[one-shot HSE06 on r²SCAN+rVV10 orbitals and geometries] isolated slab with 6 metal-atom layers built from bulk ferroelectric Pca21 HfO2 in the (001) orientation, polar axis [001], (1×2) surface cell of 52 Å² with 3 × (F⁻ adsorbed on the P+ surface, F substituted for O on the P− surface) (remark: this method missed its lab check; it may have no barrier to the lower form; only metastable; the k-mesh can miss a band edge): ionization energy (IE) from the bulk VBM at the face with positive polarization charge = 8.49 eV, ionisation energy from the bulk band edge (polarisation's negative face) = 9.09 eV
[RPA@PBEsol//r²SCAN+rVV10] adsorption of HCl on fluorinated anatase TiO2(101) bearing 5.2 terminal and 5.2 bridging F per nm², molecularly adsorbed at 0.86 per nm² (remark: not checked against measurements): electronic adsorption energy ΔE_ads, exothermic negative = -0.15 eV
[r²SCAN+rVV10] amorphous SiO2 of low density, one Cl2 molecule, at one cell's lowest site, centred 3.26 Å from the nearest atom of the undisturbed glass, closest contact Cl to O 2.95 Å, at rest (remark: the glass is a bond-switching model): total Bader charge of the molecule = 0.00 e, internuclear distance of the molecule's bond = 1.986 Å, Δr_max of the host atoms = 0.04 Å, E_strain (glass) = 0.01 eV
[r²SCAN ΔSCF] low-density a-InGaZnO4 model with ρ = 4.75 g·cm⁻³, O atom (neighbours Ga at 1.87 Å (which has 4 O), Ga at 1.88 Å (4 O), Zn at 1.91 Å (4 O)), non-defective cell, melt-quench realization 5 (remark: not checked against measurements; a learned potential made the glass): O 1s binding energy relative to the average for oxygen in the defect-free film = 0.83 eV